With DD-PBE0 + transition-state theory with r2SCAN prefactors, we obtain for O-vacancy defect in low-density a-InGaZnO4 (5.53 g cm⁻³) (168-atom sample no. 2) (remark: a learned potential made the glass; not checked against measurements) a log10 of the defect diffusion coefficient in cm²/s at 100 °C, with the Fermi level at the CBM and trapping at charge 0 of -31.8, a log10 of the defect diffusion coefficient in cm²/s at 200 °C, with the Fermi level at the CBM and trapping at charge 0 of -25.1, a log10 of the defect diffusion coefficient in cm²/s at 300 °C, with the Fermi level at the CBM and trapping at charge 0 of -20.7 and a log10 of the defect diffusion coefficient in cm²/s at 400 °C, with the Fermi level at the CBM and trapping at charge 0 of -17.7.